Calculated properties

| formula | symmetry | system | method | remark | result |
|---|---|---|---|---|---|
| Sc2In3N5 | Imm2 | - | TPSSh | - | calculated band gap E_g 1.53 eV |
| Pb₂Zn₃S₂Se₃ | R3m, rhombohedral | at the lattice parameters of Hg₂Zn₃S₂Se₃ | DFT-HSE06 | - | calculated smallest direct gap 1.798 eV |
| LaYO₃ (lanthanum yttriate) | C2/m, monoclinic | - | r²SCAN+rVV10 | doubtful: the cell and its end members may not have kept one structure | ΔE_mix vs. C2/m Y₂O₃ and C2/m La₂O₃ 29.20 meV per atom |
| Ba2Cu2Cd2S5 | C2/m | - | DFT-PBEsol | - | transverse acoustic velocity v_T in polycrystalline form 2.110 km/s; Debye temperature (elastic) 249.5 K |
| NbV₂S₃ | R32, rhombohedral | - | DFT-HSE06 | doubtful: it includes the strain energy of another functional's geometry | ΔE_mix vs. P6̄m2 NbS and P6̄m2 VS 33.00 meV per atom |
| ordered Mg₀.₅Cd₀.₅O | R3̄m, rhombohedral | +2% isotropic strain within the (0001) plane | DFT-r2SCAN | - | strain perpendicular to the (0001) plane -1.345 % |
| LaZnPO | R3̄m, rhombohedral | - | DFT-r2SCAN | without LO-TO splitting | highest Γ-point phonon frequency 417 cm^-1 |
| ordered Hf₀.₅Ti₀.₅Ge₂ | Amm2, orthorhombic | +2.4% isotropic strain within the (001) plane | PET-OMat-S (machine-learned potential) | - | lowest optical phonon frequency at Γ (imaginary shown as negative) 83.17 cm^-1 |